DFT results

- Ba2NaOsO6 [Fm-3m], neutral O vacancy, 30-atom cell, from the pure elements: DFT-r2SCAN (remark: doubtful: it includes the strain energy of another functional's geometry) defect formation energy 2.56 eV
- Hf3ZrO8 [P-4m2, tetragonal], neutral zirconium vacancy, 48-atom cell, from the pure elements: MACE-MPA-0 (machine-learned potential) defect formation energy 15.56 eV
- Si2N2O [Cmc21], neutral Si vacancy, 30-atom cell, from the pure elements: DFT-PBE (remark: doubtful: it includes the strain energy of another functional's geometry) defect formation energy 12.05 eV
- WMo2CrN4 [P-3m1, trigonal], neutral nitrogen vacancy (next to 3 Cr and 3 Mo), 32-atom cell, from the pure elements: SevenNet-l3i5 (machine-learned potential) defect formation energy 1.85 eV
- GaAl2N3 [Cmc21, orthorhombic], neutral aluminum on the gallium site, 48-atom cell, from the pure elements: DFT-r2SCAN defect formation energy -1.97 eV
- SnGe4SeTe4 [Cm, monoclinic], neutral tellurium vacancy (site 1 of 4), 30-atom cell, from the pure elements: rev-vdW-DF2 defect formation energy 2.51 eV
- A15 Nb3Pb [Pm-3n], neutral H interstitial, 32-atom cell, Pb-rich: DFT-r2SCAN defect formation energy -0.24 eV
- ScInN2 [R-3m, rhombohedral], neutral nitrogen vacancy (next to 3 In and 3 Sc), 32-atom cell, from the pure elements: DFT-PBEsol (remark: doubtful: it includes the strain energy of another functional's geometry) defect formation energy 2.38 eV
- Ge3Si3N8 [Pm, monoclinic], neutral germanium vacancy (site 1 of 3), 28-atom cell, from the pure elements: DFT-PBEsol defect formation energy 9.46 eV
- zinc-blende ScN, neutral nitrogen vacancy, 32-atom cell, N-rich: PET-OMat-S (machine-learned potential) defect formation energy 3.53 eV
- pyrite-type PtSb2 [Pa-3, cubic], neutral native antimony interstitial, 48-atom cell, Sb-rich: PET-OMat-S (machine-learned potential) defect formation energy 3.38 eV
- Cd5S2SeTe2 [Cm, monoclinic], neutral sulfur vacancy (site 1 of 2), 30-atom cell, from the pure elements: SevenNet-0 (machine-learned potential) defect formation energy 2.51 eV
- TaMoS2Te2 [P-6m2, hexagonal], neutral tellurium vacancy, 24-atom cell, from the pure elements: rev-vdW-DF2 defect formation energy 0.75 eV
- ZrSi2-type HfSi2, neutral silicon vacancy (next to 6 Hf and 2 Si), 30-atom cell, Hf-rich: LAK (remark: doubtful: it includes the strain energy of another functional's geometry) defect formation energy -0.46 eV
- Co3NiSi4 [R3, rhombohedral], neutral silicon vacancy (next to 6 Co, 1 Ni and 6 Si), 32-atom cell, from the pure elements: MACE-MPA-0 (machine-learned potential) defect formation energy 1.46 eV
- SrMg2 [P63/mmc, hexagonal], neutral strontium vacancy, 36-atom cell, Mg-rich: DFT-r2SCAN defect formation energy 1.29 eV